DFT results

| Formula | Space group | System | Method | Magnetic moment [μB/atom] |
|---|---|---|---|---|
| tetragonal ferrous oxide | I-4m2 | at a pressure of 4.5 GPa | MS2 | 0.0 |
| cubic AlMo4Se8 | F-43m | - | PBE | 0.0 |